{"compound": "gold(I) bromide", "space_group": "No. 138", "system": "2D sheet, 1 layer", "method": "MS2", "hole conductivity effective mass (directional harmonic mean) [m_e]": 0.326}
{"compound": "BiSbSe4Sn", "space_group": "No. 160", "method": "r2SCAN+rVV10", "remark": "doubtful: the gap is so narrow that the bands may be inverted", "hole conductivity effective mass (directional harmonic mean) [m_e]": 0.170}
{"compound": "indium monotelluride", "space_group": "No. 160", "system": "2D sheet, 1 layer", "method": "PBE+D3", "hole conductivity effective mass (directional harmonic mean) [m_e]": 2.716}
{"compound": "rhombohedral chromium(III) chloride", "space_group": "No. 148", "system": "2D sheet, 1 layer", "method": "r²SCAN", "hole conductivity effective mass (directional harmonic mean) [m_e]": 3.024, "largest atomic spin magnetic moment [μB]": 2.956}
{"compound": "Ba8HfO12Zr", "space_group": "No. 148", "method": "GGA-PBEsol", "hole conductivity effective mass (directional harmonic mean) [m_e]": 0.944, "energy of mixing ΔE_mix (reference states: Ba4HfO6 and Ba4ZrO6, both in space group R-3c) [meV per atom]": 0.007}
{"compound": "As3BGaIn4P3", "space_group": "No. 8", "method": "GGA-PBEsol", "remark": "doubtful: the gap is so narrow that the bands may be inverted", "hole conductivity effective mass (directional harmonic mean) [m_e]": 0.052}
{"compound": "MoS4W", "space_group": "No. 8", "system": "2D sheet, 2 layers", "method": "PBE+D3(BJ)", "hole conductivity effective mass (directional harmonic mean) [m_e]": 0.935}
{"compound": "CdGeBr2Cl4", "system": "sheet", "method": "optB88-vdW", "remark": "doubtful", "hole conductivity effective mass (directional harmonic mean) [m_e]": 5.491}
{"compound": "CdH4MgO4", "space_group": "No. 12", "method": "vdW-DF-C09", "remark": "doubtful", "hole conductivity effective mass (directional harmonic mean) [m_e]": 1.152}
{"compound": "Ge2P6Pb3Sn", "space_group": "No. 157", "method": "r2SCAN+D3(BJ)", "remark": "doubtful", "hole conductivity effective mass (directional harmonic mean) [m_e]": 0.433}
{"compound": "Al2B2NP3", "space_group": "No. 187", "method": "rVV10", "hole conductivity effective mass (directional harmonic mean) [m_e]": 0.972}
{"compound": "2H-WTe2", "space_group": "P63/mmc", "method": "LDA", "remark": "doubtful", "hole conductivity effective mass (directional harmonic mean) [m_e]": 1.275}
{"compound": "Sn2SeS3", "space_group": "P-3m1", "method": "PBE+D3(BJ)", "hole conductivity effective mass (directional harmonic mean) [m_e]": 0.765}
{"compound": "MoSe4W", "space_group": "No. 59", "method": "GLLB-SC", "hole conductivity effective mass (directional harmonic mean) [m_e]": 0.950}
{"compound": "Ge2HfO16Si2Sn3", "space_group": "No. 5", "method": "GGA-PBEsol", "remark": "doubtful", "hole conductivity effective mass (directional harmonic mean) [m_e]": 7.075}
{"compound": "AsPRu", "space_group": "No. 31", "method": "GGA-PBEsol", "hole conductivity effective mass (directional harmonic mean) [m_e]": 0.917, "G_Hill [GPa]": 128.4, "E_VRH [GPa]": 313.2, "ν_VRH": 0.220, "vL (polycrystal) [km/s]": 6.938}